First-principles data

When Ca2HfPt7P3 [I-4m2] is calculated with r²SCAN, the calculated band gap is 0.00 eV.